r2SCAN run on Ba₂CePuO₆ (space group P2₁/c, monoclinic) finished: E_f = -3.39 eV/atom
r2SCAN run on Y2Ti3Ge4 (space group P21/c) finished: local magnetic moment on Y = 0.08 μB